Simulation summary

monoclinic platinum bismuth telluride (Pt3Bi2Te2) [#12] was studied in r²SCAN, where its ε_1 at 633 nm equals -7.6 and its dielectric loss factor ε″ at 633 nm wavelength equals 22.
hexagonal tantalum zinc germanide (Ta2Zn3Ge) [#194] was studied in r²SCAN, where its ε_1 at 633 nm equals 5.2 and its dielectric loss factor ε″ at 633 nm wavelength equals 24.